DFT results

- cubic elemental silicon (space group Fd$\bar{3}$m), substitutional W on the Si site at a perfect 60° dislocation, Burgers vector 1/2⟨110⟩, line along ⟨110⟩, glide plane (111), core structure: glide set, with a 5/7 ring and its core atoms paired along the line, one defect per 15.4 Å of line: r2SCAN nearest-neighbour distance of W in the bulk, charge state 0 2.44 Å, Löwdin atomic charge on W in the bulk (q = 0) 0.45 e, Hirshfeld magnetic moment of W in the bulk in charge state 0 1.46 μ_B, bulk defect relaxation volume (q = 0) 6.2 Å³